Calculated properties

Within B3LYP-D4/C-PCM, the aqueous cleavage of the P-O bond of PO(OH)2-OSi(OH)3 (a cluster model of phosphosilicate glass) by F⁻ (explicit solvation by 3 further H2O, 1 mol dm⁻³ etchant, by an associative mechanism) (remark: this method missed its lab check) is found to have a Gibbs energy rise at 25 °C (between the two points that set ωB97M-V's barrier) of 132.2 kJ/mol.
An In atom (neighbours O at 2.12, 2.12, 2.15 and 2.36 Å; nearest metal Zn at 2.91 Å; 1.93 Å from the defect) with the most spin in its sphere at an O vacancy (charge +1; the missing O was bonded to 1 In and 3 Zn; nearest metals In at 1.9 Å, Zn at 2.0 Å, Zn at 2.1 Å, Zn at 2.3 Å and Zn at 3.4 Å) in amorphous In-Zn oxide (In:Zn = 1:3) was studied in HSE06 on r2SCAN geometries (remark: not checked against measurements; a learned potential made the glass; it may ionize in a larger cell; this method's Ga and In couplings were 30 to 70% too small in two measured radicals; the isotropic part lacks core polarization; this form is never the stable one in HSE06), where its isotropic ¹¹⁵In hyperfine coupling equals 3441 MHz, its principal ¹¹⁵In hyperfine value (smallest in size) equals 3358 MHz, its principal ¹¹⁵In hyperfine value (middle in size) equals 3362 MHz and its principal ¹¹⁵In hyperfine value (largest in size) equals 3603 MHz.
an unsupported (111) nanosheet comprising 5 cationic layers of orthorhombic Pca21-ZrO2 (polarization along c, NH3 adsorbed on both sides, 3 per side per 46 Å² surface cell) was studied in r2SCAN+rVV10 (remark: not checked against measurements), where its energy of the crystal that it was cut from relative to the bulk monoclinic (P21/c) phase equals 34.8 meV per cation.
Within HISS, a substitutional Ag impurity in germanium (total spin moment of 1 μB in the -2 charge state and 0 μB in the -3 charge state) (remark: such values missed their lab check) is found to have a vertical photoionization energy (electron release from charge -3) of 0.26 eV, a vertical emission energy if radiative (hole capture at charge -3) of 0.81 eV and a vertical photoionization energy (hole release from charge -2) of 1.02 eV.
Ge on Al's site next to a vacancy of Al in α-Al2O3 (space group R-3c) (in the lowest form on its migration path) was studied in PBEsol (remark: a rival form or path lies close; not checked against measurements), where its relaxation volume (charge -2, Fermi level at the valence band top) equals 6.1 Å³ and its relaxation volume (charge -2, Fermi level at the conduction band bottom) equals -10.3 Å³.
Within r2SCAN on HSE06 geometries, P on Hf's site in monoclinic HfO2 (space group P21/c) (charge 0, spin 1/2, about C1 symmetry, nucleus: O with 1 P at 1.59 Å and 2 Hf at 2.19 to 2.22 Å, 1.59 Å from the atom with the most spin) (remark: this charge is never the stable one) is found to have a quadrupole coupling eQVzz/h of ¹⁷O of -5.17 MHz and a net spin on the atom (in its Voronoi cell) of 0.073 electrons.
wurtzite-type AlN with calcium substituted on 16.7% and zirconium on 16.7% of the cation sites ((0001) film, -1% epitaxial strain, one Al32Ca8Zr8N48 SQS supercell) was studied in HSE06 on r2SCAN+rVV10 geometries (remark: this method missed its lab check), where its calculated band gap (counting any defect levels) equals 2.69 eV.
Within r2SCAN + T-matrix and Boltzmann transport, Ti on the Al site in aluminum arsenide (defect charge +1, conc. 1E20 cm-3, temp. 300 K, relaxation-time approx., w/o free-carrier scattering) (remark: this method missed its lab check on dopants that give free carriers; the defect's scattering is probably a little low) is found to have a phonon frequency (below which 50% of the heat is carried) of 1.8 THz and a phonon mean free path (below which 50% of the heat is carried) of 260 nm.
An In atom (bonded to 5 O; 3.04 Å from the defect) at interstitial H (charge +1; as a hydroxyl; nearest metals In at 2.5 Å, Ga at 2.6 Å, Ga at 2.7 Å, Zn at 2.7 Å and In at 3.0 Å) in amorphous InGaZnO4 (a-InGaZnO4) was studied in LAK on r2SCAN geometries (remark: such values missed their lab check, which had only other elements; a learned potential made the glass), where its quadrupole coupling C_Q of ¹¹⁵In equals -226 MHz.
Within optB88-vdW//rev-vdW-DF2, Hf(HI)N adsorbed on Hf/N-terminated HfN(100) (remark: the same calculation in rev-vdW-DF2 missed its lab check; the program warned about an electronic state; some starts fell apart, so it may be short-lived) is found to have a formation energy (against Hf(s), HI(g), NH3(g) and H2(g)) of -0.56 eV.
Ir(EtCp) adsorbed on Ir(111) was studied in optB88-vdW//rev-vdW-DF2 (remark: the same calculation in rev-vdW-DF2 missed its lab check), where its formation energy (against Ir(s), CH4(g) and H2(g)) equals 5.73 eV.
TaCl5 at the OH-terminated 4H-SiC(0001) surface, one OH per topmost Si (non-dissociative adsorption, θ = 1.02 nm⁻²) was studied in HSE06-D3//r2SCAN+rVV10 (remark: not checked against measurements; an idealized termination), where its adsorption energy (negative if bound) equals -0.58 eV.
Within scalar-relativistic ωB97M-V, an isolated neutral Be–Al atom pair (lowest potential curve found, separated-atom asymptote set to zero) (remark: not checked against measurements) is found to have an interaction energy (0.05 Å apart) of 10733.3 eV, an interaction energy (0.07 Å apart) of 6876.1 eV, an interaction energy (0.1 Å apart) of 4115.1 eV, an interaction energy (0.125 Å apart) of 2897.2 eV, an interaction energy (0.15 Å apart) of 2135.0 eV and an interaction energy (0.2 Å apart) of 1284.0 eV.
Within rev-vdW-DF2, the reaction Co(tmeda)* → Co* + tmeda* on Si-terminated CoSi2(111) precovered with 2.7 Co per nm² (1.12 nm² cell, tmeda: tetramethylethylenediamine) (remark: this method missed its lab check on clean surfaces' barriers; the barrier may be far too high, as the path may not begin at the reactant's lowest pose) is found to have an activation barrier from the adsorbed reactant of 1.28 eV, a reverse activation barrier from the separately adsorbed products of 1.25 eV and an energy of the transition state less that on the clean surface, both relative to the gas of 0.41 eV.
Within r2SCAN, a Zn atom (bonded to 4 O; 3.39 Å from the defect) at interstitial H (charge +1; as a hydroxyl; nearest metals Zn at 2.3 Å, Zn at 2.4 Å, Zn at 2.5 Å, Zn at 2.6 Å and In at 2.7 Å) in a-InGaZnO (In:Ga:Zn = 1:1:4) (remark: not checked against measurements; a learned potential made the glass; without the cell's charged background, about 0.2 eV higher per unit of positive charge; with the core hole its sign may differ) is found to have an initial-state Zn 1s binding-energy shift (relative to its element's mean in the defect-free film) of -0.20 eV and an initial-state Zn 1s binding-energy shift (relative to the same atom without the defect) of -0.02 eV.
gaseous HfCp2(OH) (name: bis(cyclopentadienyl)(hydroxo)hafnium) was studied in binary-encounter-Bethe (BEB) theory on Hartree-Fock orbitals with an ωB97M-V threshold (remark: not checked against measurements; Hartree-Fock's electronic state may differ from DFT's), where its electron-impact ionization rate coefficient (Maxwellian electrons, kT = 2 eV) equals 2.4e-15 m³/s, its electron-impact ionization rate coefficient (Maxwellian electrons, kT = 3 eV) equals 1.1e-14 m³/s, its electron-impact ionization rate coefficient (Maxwellian electrons, kT = 5 eV) equals 5.1e-14 m³/s and its electron-impact ionization rate coefficient (Maxwellian electrons, kT = 10 eV) equals 2.2e-13 m³/s.
A C atom (bonded to H, 2 C and Zr; one of 5 alike) of gaseous (cyclopentadienyl)tris(dimethylamido)zirconium (ZrCp(NMe2)3) (free molecule) was studied in r2SCAN ΔSCF on r2SCAN+rVV10 geometries (remark: its lab check passed, but lacked some of these elements), where its core-level C 1s binding energy (from the vacuum level, calibrated to one measured line) equals 289.84 eV, its core-level C 1s binding-energy shift (relative to C bonded to 4 H in gaseous CH4) equals -1.00 eV, its initial-state part of the C 1s shift (relative to C bonded to 4 H in gaseous CH4) equals 0.69 eV and its final-state (screening) part of the C 1s shift (relative to C bonded to 4 H in gaseous CH4) equals -1.69 eV.
The etch step (*Si)SiCl3 + Cl(g) → *Si• + SiCl4(g) (Cl• breaking the last Si-Si back bond; once the site has reacted with 2 Cl2) on Si0.5Ge0.5(100) (2×1) reconstruction with one Cl on each atom of the dimers (surface area of 1.22 nm² per cell) was studied in r2SCAN+rVV10 (remark: includes the strain of a crowded layer; one random arrangement of the alloy), where its Si-Cl distance at the transition state (a bond that the reaction forms) equals 2.84 Å, its Si-Si distance at the transition state (a bond that the reaction breaks) equals 2.58 Å and its lower bound on the transition state's imaginary frequency equals 247 cm-1.
Within r2SCAN, wz-GaN alloyed with P at an anion fraction of 4.17% (fully relaxed Ga48P2N46 supercell, single-domain) (remark: not checked against measurements) is found to have a piezoelectric constant e33 of 0.69 C/m², a piezoelectric constant e31 of -0.36 C/m², a piezoelectric constant e15 of -0.25 C/m² and a piezoelectric constant e31,f of a clamped film of -0.53 C/m².
The reaction MoOF4 → MoOF3* + F* at a full inhibitor layer of (dimethylamino)trimethylsilane (bound by SiMe3(NMe2) + H* → SiC3H9* + C2H7N; 2.8 per nm²), less one molecule per cell, on a-SiO2 with a surface OH coverage of 4.1 per nm² (supercell area 1.45 nm², p_gas = 10 Pa) was studied in transition-state theory on r2SCAN+rVV10 (remark: not checked against measurements; an unconfirmed saddle; one patch of a glass that a learned potential made; the product can fall back, so it assumes a further step that takes 1 s; the slab has a lower form; with estimated vibrations), where its log10 of the net rate per site in s⁻¹, ignoring competing reactions (250 °C) equals -6.0, its log10 of the net rate per site in s⁻¹, ignoring competing reactions (400 °C) equals -7.8 and its log10 of the net rate per site in s⁻¹, ignoring competing reactions (550 °C) equals -8.9.
gaseous CH2CHCHCCCH2 was studied in PBE0-D3(BJ), where its dipole moment equals 0.26 D, its HOMO energy equals -6.46 eV, its calculated HOMO-LUMO gap equals 4.47 eV, its zero-point energy equals 248.1 kJ/mol and its standard entropy at 298 K equals 329 J/(mol K).
Within ωB97M-V/SMD//B3LYP-D4 with no outer waters, the aqueous [Cr(H2PO4)(H2O)5]²⁺ ion (octahedral, quartet, ligand bound by 1 phosphoryl O, protonated at phosphoryl O ×2; ligand, in any protonation state: phosphate) is found to have a Wiberg bond order from Cr to the ligand's phosphoryl O of 0.49, a lowest Wiberg bond order from Cr to water of 0.32 and a highest Wiberg bond order from Cr to water of 0.37.
Within r2SCAN+rVV10, an unsupported 6-cation-layer slab model of the (0001) surface of α-Ga2O3 (corundum, R-3c) (indexed in a 5.0 × 5.0 × 13.4 Å basis, double-sided H2O adsorption, 2 per side per 22 Å² cell) (remark: not checked against measurements; some molecules are loosely bound and turn easily; sensitive to the arrangement of H; the k-mesh can miss a band edge) is found to have an ionisation energy (mean of both faces) of 7.30 eV, an electron affinity (mean of both faces) of 3.57 eV and a calculated band gap (counting any surface states) of 3.73 eV.
Within harmonic transition-state theory on RPBE//rev-vdW-DF2, the surface reaction SiI3CH3(a) → CH3(a) + SiI3(a) over Si-terminated PtSi(011) (axes b < a < c) (remark: only an estimate, as no saddle converged; further bonds break past the saddle; the reactant is unbound in this method, so this means little) is found to have a log10 of the forward rate constant in s⁻¹ (200 °C) of 0.0, a log10 of the forward rate constant in s⁻¹ (300 °C) of 2.4 and a log10 of the forward rate constant in s⁻¹ (400 °C) of 4.0.
Within harmonic transition-state theory on r2SCAN+rVV10//rev-vdW-DF2, the dissociation of adsorbed CH3C(O)CHCHC(CC)CC into adsorbed CH2C(O)CHCHC(CC)CC and H on Ru(10-11) (remark: the same calculation in rev-vdW-DF2 missed its lab check on barriers; the barrier may be far too high, as the path may not begin at the reactant's lowest pose) is found to have a log10 of the forward rate constant in s⁻¹ (200 °C) of 8.3, a log10 of the forward rate constant in s⁻¹ (300 °C) of 9.1, a log10 of the forward rate constant in s⁻¹ (400 °C) of 9.7 and a log10 of the backward rate constant in s⁻¹ (300 °C, per site at unit coverages) of 3.3.
an O vacancy in amorphous In-Ga-Zn oxide (In:Ga:Zn = 2:3:1) (174-atom sample no. 1) was studied in HISS + transition-state theory with r2SCAN prefactors (remark: a learned potential made the glass; not checked against measurements), where its log10 of the defect's diffusivity in cm²/s (charge +2, at 100 °C) equals -22.8, its log10 of the defect's diffusivity in cm²/s (charge +2, at 200 °C) equals -18.1, its log10 of the defect's diffusivity in cm²/s (charge +2, at 300 °C) equals -15.1 and its log10 of the defect's diffusivity in cm²/s (charge +2, at 400 °C) equals -13.0.
An O atom (bonded to 2 In and 2 Ga; 3.66 Å from the defect) at an O vacancy (charge +2; the missing O was bonded to 1 In and 2 Ga; nearest metals Ga at 2.1 Å, In at 2.1 Å, Ga at 2.2 Å, Ga at 2.6 Å and Ga at 3.4 Å) in amorphous In-Ga oxide (In:Ga = 1:2) was studied in HSE06 on r2SCAN geometries (remark: such values missed their lab check; a learned potential made the glass; includes a lasting rearrangement of the glass), where its quadrupole coupling C_Q of ¹⁷O equals -1.44 MHz.
Within PBEsol + Landauer transport, the bcc Mo(110) / 7.1 H atoms per nm² / bcc Mo(110) junction (listed from the bottom up, close-packed rows parallel) (remark: the same calculation in r2SCAN missed its lab check on sharp joins of pure metals; an idealized interface) is found to have a specific resistance of 0.228 fΩ m², a mean electron reflection probability of 21.4 % and a Landauer conductance per area of 0.9379 ×10¹⁵ S/m².
Within rev-vdW-DF2, HMe-amd adsorbed on Si-terminated IrSi(011) (axes b < a < c) (HMe-amd: N,N'-dimethylacetamidine) (remark: this method missed its lab check on binding energies) is found to have a harmonic free energy of adsorption at 10 Pa (200 °C) of -0.82 eV, a harmonic free energy of adsorption at 10 Pa (300 °C) of -0.54 eV and a harmonic free energy of adsorption at 10 Pa (400 °C) of -0.26 eV.
An In atom (bonded to 6 O at 2.06 to 2.40 Å) in amorphous In-Ga-Zn oxide (In:Ga:Zn = 3:1:1) (defect-free, quenched sample 3) was studied in r2SCAN with semicore states (remark: such values missed their lab check, which had only other elements; a learned potential made the glass), where its quadrupole coupling C_Q of ¹¹⁵In equals -259 MHz.
The band of the C-H stretch of CH3 bonded to N (one mode per cell) at the reacting site after the step Si-H* + Hf(NEtMe)4 → Si-NEtMe* + HfH(NEtMe)3 on H-passivated Si(100)-2×1 surface made up of H–Si–Si–H dimers (in-plane cell area of 1.2 nm²) was studied in r2SCAN+rVV10 (remark: not checked against measurements; this method's intensities are noisy on Si and Ge, and weak ones by twofold or more; the product may have lower forms), where its infrared intensity (per cell, field normal to the surface) equals 15 km/mol.
Within ωB97M-V//ωB97X-D3(BJ), gaseous BBrI (name: bromoiodoboron) is found to have a B 2s share of the extra electron's orbital in the relaxed anion of 37 %, a B 2p share of the extra electron's orbital in the relaxed anion of 26 %, a I 5p share of the extra electron's orbital in the relaxed anion of 20 %, a Br 4p share of the extra electron's orbital in the relaxed anion of 12 %, a share of the extra electron's orbital in the relaxed anion that lies outside the free atoms' occupied shells of 5 % and a root-mean-square radius of the extra electron's orbital in the relaxed anion of 2.0 Å.